## Dy$_4$Mg$_7$Ge$_6$ (C2/m)
r2SCAN results
B$_0$: 67 GPa

## V$_2$Mo$_2$O$_{11}$ (R-3m)
r²SCAN+rVV10 results
B$_0$: 67 GPa

## Ho$_2$ReB$_6$ (Pbam)
r2SCAN results
B$_0$: 219 GPa

## half-Heusler TiCoAs
r2SCAN results
B$_0$: 177 GPa